| Crystal | Space group | Functional | Interband ε2 at 3 eV | Interband ε2 at 5 eV |
|---|---|---|---|---|
| monoclinic Zn2In3Ga7 | P2/m, No. 10 | r2SCAN | 8.7 | 1.9 |